Crystal; Theory; Remark; Result
MoO₃(100) (Pnma)/LaOS(110) (Cmce) heterostructure; r2SCAN+rVV10 with HSE06 band edges; -; "valence-band offset (MoO₃ minus LaOS) -2.97 eV; conduction-band offset (MoO₃ minus LaOS) -2.28 eV"
Mg₃Sb₂(101̄1) (P3̄m1)/CdSe(100) (F4̄3m) heterostructure; r2SCAN+rVV10 with HSE06 band edges; -; "valence-band offset (Mg₃Sb₂ minus CdSe) 1.56 eV; conduction-band offset (Mg₃Sb₂ minus CdSe) 0.69 eV"
F-43m GaSb(110) on I-42d CuAlTe2(110); r2SCAN+rVV10; -; valence-band offset (GaSb minus CuAlTe₂) 0.41 eV
FeAs₂(101) (Pnnm)/AgLaOS(001) (P4/nmm) heterostructure; r2SCAN+rVV10 with HSE06 band edges; -; "valence-band offset (FeAs₂ minus AgLaOS) -0.15 eV; conduction-band offset (FeAs₂ minus AgLaOS) -1.22 eV"
ErAuSn(110) (F4̄3m)/CdTe(110) (F4̄3m) heterostructure; r2SCAN+rVV10 with HSE06 band edges; 4f levels left out; "valence-band offset (ErAuSn minus CdTe) 1.51 eV; conduction-band offset (ErAuSn minus CdTe) 0.25 eV"
CaO₂(001) (I4/mmm)/GeS(100) (Pnma) heterostructure; r2SCAN+rVV10 with HSE06 band edges; -; "valence-band offset (CaO₂ minus GeS) -1.20 eV; conduction-band offset (CaO₂ minus GeS) 2.23 eV"
La₂O₃(0001) (P3̄m1)/AgAuF₄(112) (I4/mcm) heterostructure; r2SCAN+rVV10 with HSE06 band edges; -; "valence-band offset (La₂O₃ minus AgAuF₄) 0.54 eV; conduction-band offset (La₂O₃ minus AgAuF₄) 3.51 eV"
BaF₂(110) (Fm3̄m)/HfO₂(110) (Fm3̄m) heterostructure; r2SCAN+rVV10 with HSE06 band edges; -; "valence-band offset (BaF₂ minus HfO₂) -3.84 eV; conduction-band offset (BaF₂ minus HfO₂) -0.43 eV"